Computed values

gaseous RuCp⁻, quintet, anion of: (cyclopentadienyl)ruthenium by PBE0-D3(BJ)//ωB97X-D3(BJ) (remark: the singlet is spin-contaminated, so the true gap may differ much; a ground state's spin is unsure) -> E(singlet) − E(quintet) 0.29 eV
bare α-Al2O3(0001), surface O atom (bonded to 3 Al, and to Zr of the adsorbate; 0.1 Å below the adsorbate-free surface's top heavy atom; O-Al 1.82 to 2.02 Å, O-adsorbate Zr 2.14 Å; one of 2 alike) beside intact adsorbed ZrCl4, coverage 0.73 per nm² by r2SCAN ΔSCF on r2SCAN+rVV10 geometries (remark: its lab check passed, but had no case like this) -> O 1s core ionization energy (relative to the vacuum level of the surface with no adsorbate, calibrated using one experimental peak) 536.41 eV, O 1s core-level shift with respect to the substrate line 1.07 eV, initial-state component of the O 1s binding energy shift with respect to the substrate line 1.25 eV, final-state component of the O 1s CLS (referenced to the substrate line) -0.18 eV
bare Mo(110), reaction InCp → In* + C5H5* (InCp = (cyclopentadienyl)indium), 1.12 nm² cell by rev-vdW-DF2//r2SCAN+rVV10 (remark: r2SCAN+rVV10 missed its lab check on barriers; a higher saddle may lie on the way; the adsorbed molecule has a nearly broken bond) -> activation energy E_a referenced to the adsorbed state 0.05 eV
diamond cubic elemental silicon (space group Fd-3m), Sc at a substitutional site, charge 0, spin 1/2, about Cs symmetry, nucleus: Si with 3 Si at 2.32 Å and 1 Sc at 2.67 Å, with the most spin by hybrid DFT (HSE06) (remark: sensitive to the k-mesh; rough, as it's sensitive to the k-mesh; the isotropic part lacks core polarization) -> weakest principal silicon-29 hyperfine coupling -28.7 MHz, middle principal silicon-29 HFC value by magnitude -28.7 MHz, largest-magnitude principal value of the ²⁹Si hyperfine tensor -178 MHz
the reaction Ru(CH2CHCH2)(CH2CHCH)(cod)* → Ru(CH2CHCH2)(cod)* + CH2CHCH* on Ru(0001), cod: 1,5-cyclooctadiene by harmonic transition-state theory on r2SCAN+rVV10//rev-vdW-DF2 (remark: the same calculation in rev-vdW-DF2 missed its lab check on barriers) -> log10 of the forward rate constant in s⁻¹ at 200 °C 5.7, log10 of the forward rate constant in s⁻¹ at 300 °C 7.2, log10 of the forward rate constant in s⁻¹ at 400 °C 8.2, common logarithm of the rate constant of the back reaction in s⁻¹ per site, at 300 °C and unit coverages 4.6
gas-phase reaction CH3NHCHCH2 → CH3NH2 + C2H2 by ωB97M(2)//PBE0-D3(BJ) (remark: not checked against measurements) -> enthalpy of reaction at 298 K 156.2 kJ/mol
non-crystalline In-Ga oxide of metal composition In:Ga = 1:1, In atom (bonded to 5 O; to 6 O without the defect; 2.54 Å from the defect) at an O vacancy holding one H (charge +1; as H on metal; the missing O was bonded to 3 In and 1 Ga; nearest metals Ga at 1.9 Å, In at 2.2 Å, In at 2.5 Å, In at 2.8 Å and In at 3.2 Å) by DFT (r2SCAN) (remark: not checked against measurements; a learned potential made the glass; without the cell's charged background, about 0.2 eV higher per unit of positive charge; with the core hole its sign may differ) -> initial-state In 1s core-level binding energy shift relative to the In average in the defect-free film -0.06 eV, initial-state indium 1s core-electron binding energy minus that of the same atom without the defect 0.23 eV
tantalum(IV) carbide (TaC) (space group Fm-3m), vacancy-mediated Ti diffusion, on Ta's site, paired with a vacancy of Ta by optB86b-vdW on r2SCAN geometries (remark: not checked against measurements) -> binding energy of the solute–vacancy pair (positive values mean binding) -0.09 eV
electron-impact ion-pair formation from gas-phase IrH(PF3) giving Ir(PF3)⁺ and H⁻ by CCSD(T)//ωB97X-D3(BJ) (remark: not checked against measurements; includes a large, rough spin-orbit shift) -> thermochemical threshold at 0 K 10.51 eV
InGaZnO4 (amorphous, quench rate = 3 K/ps), 12 O atoms (those within 4 Å of the defect) at interstitial H (charge -1; as H on metal; nearest metals Zn at 1.8 Å, In at 1.9 Å, Zn at 2.5 Å, In at 3.4 Å and Zn at 3.5 Å) by DFT (r2SCAN) (remark: not checked against measurements; a learned potential made the glass; usually not the lowest form at this charge; includes a lasting rearrangement of the glass; without the cell's charged background, about 0.2 eV higher per unit of positive charge) -> initial-state contribution to the mean oxygen 1s binding-energy shift from the same atoms in the absence of the defect 0.13 eV
non-crystalline Ga-Zn oxide of metal composition Ga:Zn = 1:1, Ga atom (bonded to 4 O; 2.76 Å from the defect) at interstitial H (charge -1; as a hydroxyl; nearest metals Ga at 2.4 Å, Zn at 2.4 Å, Ga at 2.7 Å, Ga at 2.8 Å and Ga at 2.8 Å) by DFT (r2SCAN) (remark: such values missed their lab check; a learned potential made the glass; metals trap two of the electrons, and in HSE06 such forms are almost never as stable as charge +1; includes a lasting rearrangement of the glass) -> ⁷¹Ga quadrupole coupling C_Q (eQV_zz/h) 16.4 MHz, asymmetry η_Q of the quadrupole coupling tensor 0.84
CHCHCHCCCHO* → CCHCHCCCHO* + H* on Ir(211) by rev-vdW-DF2 (remark: not checked against measurements) -> ΔE_rxn (species adsorbed separately) -0.35 eV
hcp Ru(10-10) under a thin melt-quenched Ta layer, layer of 26 atoms per nm², mean of 2 samples, cut with its top layer 0.78 Å above the next, 92 Å² surface cell by DFT (r2SCAN) (remark: not checked against measurements; a learned potential made the layer; so thin a layer can crystallize, which makes the result depend on the cell; the samples are probably one ordered structure) -> fraction of reflected electrons with conserved in-plane wavevector 0.79, fraction of electrons undergoing interband reflection 0.46
two-atom system of uncharged P and K in free space, lowest electronic state found, relative to the separate atoms by scalar-relativistic r2SCAN (remark: not checked against measurements) -> V(r = 1 Å) 82.75 eV, V(r = 1.1 Å) 53.19 eV, V(r = 1.2 Å) 34.32 eV, V(r = 1.3 Å) 22.40 eV, V(r = 1.4 Å) 14.84 eV, V(r = 1.5 Å) 10.01 eV
monoclinic hafnium(IV) oxide (space group P21/c), interstitial Hf, net spin 1 μB at charge +3 and 0 μB at charge +2 by hybrid DFT (HSE06) (remark: such barriers missed their lab check, and real ones can be far lower) -> classical electron capture barrier at charge +3 from the configuration coordinate diagram 0.53 eV, E_b (Marcus), electron capture, q = +3 0.30 eV
clean Ge(001)-2×1, reaction SiH3CH3(g) → SiH2CH3* + H* (dissociative adsorption; SiH2CH3 goes to the Sn atom and H to the Ge atom) at neighbouring atoms of two dimers in one row (bare Ge and bare Sn), 2.56 nm² cell by r2SCAN+rVV10 (remark: not checked against measurements) -> adsorption energy before reaction (negative if bound) -0.49 eV, reaction energy relative to the separated reactants -1.06 eV